Computed values

Task: estimate the PBEsol on HSE06 geometries result for Ge_In-Mg_In in c-In2O3 (charge +1, spin 1/2, on the In site with 6 O at a mean 2.18 Å and the In site with 6 O at a mean 2.19 Å, about C1 symmetry, nucleus: In with 6 O at 2.14 to 2.27 Å, 4.59 Å from the atom with the most spin) (remark: a lower, rearranged state exists; the isotropic part lacks core polarization).
Answer: Fermi contact hyperfine parameter a of ¹¹⁵In -75.3 MHz and ¹¹⁵In dipolar hyperfine coupling T (A∥ = A_iso + 2T) 5.67 MHz